| crystal | symmetry | case | method | C11 [GPa] | C12 [GPa] | C13 [GPa] | C33 [GPa] | C44 [GPa] |
|---|---|---|---|---|---|---|---|---|
| Cr₂PbSrO₈ | I-4m2 | cell parameters taken from SrCaCr₂O₈ | PET-OMAD-S (machine-learned potential) | 150.9 | 37.05 | 54.63 | 219.0 | 19.13 |
| TaTlF₆ | R-3 | - | PBEsol | 2.41 | -1.55 | 1.39 | 5.38 | 2.73 |
| HgLiTlTe₂ | I-4m2 | - | PET-MAD-S 1.6 (machine-learned potential) | 42.57 | 8.30 | 14.46 | 42.25 | -3.46 |
| CaPt4In2Sn | R-3m | on the lattice of CaAu4In2Sn | PET-OMat-S (machine-learned potential) | 16.91 | -12.00 | 19.90 | -18.52 | -7.71 |